{"formula": "Al2Sc", "sg": "Fd-3m", "case": "freestanding 1.09 nm thick membrane with (111) surface orientation, made, 9-atomic-layer slab, both surfaces Al-terminated, unrelaxed spacing of 1.64 Å to the subsurface Sc layer, T = 300 K, transport along [10-1]", "xc": "PBEsol on rescaled r²SCAN geometries", "remark": "not checked against measurements", "ballistic conductance normalised to width [G₀/nm]": 7.55, "area-specific ballistic conductance G_bal/A [×10¹⁵ S/m²]": 0.538, "conductance per unit cross section relative to bulk in the ballistic limit": 0.987, "ratio of electrical conductivity to that of the bulk for a common constant relaxation time": 0.952}
{"formula": "tantalum arsenide", "sg": "I4_1md", "case": "freestanding 0.59 nm thick membrane with (001) surface orientation, made, 4 atomic layers thick, inequivalent surfaces, Ta-terminated top covered by an ordered fluorine overlayer at 8.4 atoms nm⁻², T = 300 K, current ∥ the more conductive in-plane ⟨100⟩ axis", "xc": "PBEsol + non-self-consistent spin-orbit coupling on rescaled r²SCAN geometries", "remark": "not checked against measurements", "ballistic conductance per unit width for a Fermi level shift of -0.2 eV [G₀/nm]": 3.96, "ballistic conductance per unit width for a Fermi level shift of -0.1 eV [G₀/nm]": 4.14, "ballistic conductance per unit width for a Fermi level shift of +0.1 eV [G₀/nm]": 4.44, "ballistic conductance per unit width for a Fermi level shift of +0.2 eV [G₀/nm]": 4.01}
{"formula": "titanium disilicide", "sg": "Cmcm", "case": "freestanding 2.93 nm thick membrane with (010) surface orientation, made, 21-atomic-layer slab, both surfaces Si-terminated, unrelaxed spacing of 1.99 Å to the subsurface Ti layer, T = 300 K, transport along [100]", "xc": "RPBE on rescaled r²SCAN geometries", "remark": "not checked against measurements", "ballistic conductance per unit width for a Fermi level shift of -0.2 eV [G₀/nm]": 16.8, "ballistic conductance per unit width for a Fermi level shift of -0.1 eV [G₀/nm]": 15.9, "ballistic conductance per unit width for a Fermi level shift of +0.1 eV [G₀/nm]": 14.6, "ballistic conductance per unit width for a Fermi level shift of +0.2 eV [G₀/nm]": 14.0}
{"formula": "molybdenum phosphide", "sg": "P-6m2", "case": "freestanding 1.13 nm thick membrane with (11-20) surface orientation, made, thickness: 7 atomic layers, top-side adsorbate: ordered O at 5.6 atoms/nm², temperature: 300 K, transport direction: [0001]", "xc": "r2SCAN", "remark": "not checked against measurements; magnetic here, unlike the bulk, perhaps spuriously; functionals differ widely on its moments", "ballistic conductance per unit width for a Fermi level shift of -0.2 eV [G₀/nm]": 6.90, "ballistic conductance per unit width for a Fermi level shift of -0.1 eV [G₀/nm]": 6.44, "ballistic conductance per unit width for a Fermi level shift of +0.1 eV [G₀/nm]": 7.33, "ballistic conductance per unit width for a Fermi level shift of +0.2 eV [G₀/nm]": 7.68}
{"formula": "OsAl", "sg": "Pm-3m", "case": "freestanding 2.97 nm thick membrane with (110) surface orientation, made, conduction along [001] at 300 K, 14 atomic planes thick", "xc": "PBEsol + non-self-consistent spin-orbit coupling on rescaled r²SCAN geometries", "remark": "not checked against measurements", "ballistic conductance normalised to width [G₀/nm]": 40.4, "area-specific ballistic conductance G_bal/A [×10¹⁵ S/m²]": 1.06, "conductance per unit cross section relative to bulk in the ballistic limit": 0.872, "ratio of electrical conductivity to that of the bulk for a common constant relaxation time": 0.688}
{"formula": "Al3Ir", "sg": "P63/mmc", "case": "free-standing 0.43 nm thick (11-20) film, 2 atomic layers, 300 K, current along [0001]", "xc": "PBEsol on rescaled r²SCAN geometries", "remark": "not checked against measurements", "ballistic conductance normalised to width [G₀/nm]": 3.05, "area-specific ballistic conductance G_bal/A [×10¹⁵ S/m²]": 0.554, "conductance per unit cross section relative to bulk in the ballistic limit": 1.41, "ratio of electrical conductivity to that of the bulk for a common constant relaxation time": 1.44}
{"formula": "cobalt", "sg": "Fm-3m", "case": "freestanding 4 nm thick membrane with (111) surface orientation, made, conduction along [1-21] at 300 K, 20 atomic planes thick", "xc": "RPBE on rescaled PBEsol geometries", "remark": "not checked against measurements; a lower magnetic state may have been missed", "ballistic conductance normalised to width [G₀/nm]": 63.8, "area-specific ballistic conductance G_bal/A [×10¹⁵ S/m²]": 1.21, "conductance per unit cross section relative to bulk in the ballistic limit": 0.756, "ratio of electrical conductivity to that of the bulk for a common constant relaxation time": 0.792, "G↑/(G↑ + G↓) in the ballistic limit (↑ = majority spin) [%]": 39}
{"formula": "W", "sg": "Im-3m", "case": "free-standing 4.94 nm thick (110) film, 22 atomic layers, 300 K, current along [1-1-1]", "xc": "r2SCAN", "remark": "not checked against measurements", "ballistic conductance per unit width for a Fermi level shift of -0.2 eV [G₀/nm]": 52.6, "ballistic conductance per unit width for a Fermi level shift of -0.1 eV [G₀/nm]": 53.4, "ballistic conductance per unit width for a Fermi level shift of +0.1 eV [G₀/nm]": 60.0, "ballistic conductance per unit width for a Fermi level shift of +0.2 eV [G₀/nm]": 65.7}